First-principles data

Within r2SCAN+rVV10//rev-vdW-DF2, SiI adsorbed on Mo(321) (remark: the same calculation in rev-vdW-DF2 missed its lab check) is found to have a formation energy (against SiH4(g), HI(g) and H2(g)) of -2.34 eV.
Al(hfac)I adsorbed on Al-terminated θ-CuAl2(001) (hfac: hexafluoroacetylacetonate) was studied in RPBE//rev-vdW-DF2 (remark: the same calculation in rev-vdW-DF2 missed its lab check), where its formation energy (against Al(s), HI(g), H2O(g), CH4(g), HF(g) and H2(g)) equals 8.15 eV.
Within optB88-vdW//rev-vdW-DF2, CH2C(C)N(ads) on hex. MoSi2(10-11) (Si-term.) (remark: the same calculation in rev-vdW-DF2 missed its lab check) is found to have a formation energy (against CH4(g), NH3(g) and H2(g)) of 3.48 eV.
the C(CH2CH3)CH2CH2CH2CH2CH2 ring adsorbed on Ru(10-11) was studied in RPBE//rev-vdW-DF2 (remark: the same calculation in rev-vdW-DF2 missed its lab check), where its formation energy (against CH4(g) and H2(g)) equals 7.67 eV.
Within r²SCAN, N_O in low-density a-InGaZnO4 (4.75 g/cm³) (at an O site originally bonded to In at 2.11 Å, In at 2.14 Å, In at 2.26 Å, Fermi level at the conduction band minimum, against ½N2 and ½O2) (remark: a learned potential made the glass; not checked against measurements, and a related check on crystals missed; one site in one model) is found to have a formation energy (charge +1) of 5.32 eV and a formation energy (charge -1) of 3.99 eV.
Within rev-vdW-DF2, CH2CHCHCHO adsorbed on the Rh (111) facet (remark: this method missed its lab check) is found to have a formation energy (against CH4(g), H2O(g) and H2(g)) of 3.22 eV.
Within r²SCAN, a-InGaZnO (In:Ga:Zn = 1:1:2) with one O atom replaced by N (at an O site originally bonded to Ga at 1.88 Å, Zn at 2.02 Å, Zn at 2.07 Å, Zn at 2.08 Å, Fermi level at the conduction band minimum, against ½N2 and ½O2) (remark: a learned potential made the glass; not checked against measurements, and a related check on crystals missed; one site in one model; may include the glass's own relaxation; includes a lasting rearrangement of the glass) is found to have a formation energy (charge -1) of 3.30 eV.
Within optB88-vdW//rev-vdW-DF2, Zr(CH3NCH2)(N(CH3)2)2Cp adsorbed on Si-terminated ZrSi2(021) (axes c < a < b) (remark: the same calculation in rev-vdW-DF2 missed its lab check) is found to have a formation energy (against Zr(s), CH4(g), NH3(g) and H2(g)) of 6.88 eV.